DFT results

ωB97X-D3(BJ) run on intermediate minimum on the potential energy surface for the gas-phase ligand exchange GaF3 + BH3 → GaHF2 + BH2F, spin multiplicity 1, containing both the breaking and the forming bonds finished: Ga-F distance (bond that the reaction breaks) = 1.93 Å, Ga-F Mayer bond order (bond that the reaction breaks) = 0.49, B-H distance (bond that the reaction breaks) = 1.39 Å, B-H Mayer bond order (bond that the reaction breaks) = 0.47, Ga-H distance (bond that the reaction forms) = 1.68 Å, Ga-H Mayer bond order (bond that the reaction forms) = 0.49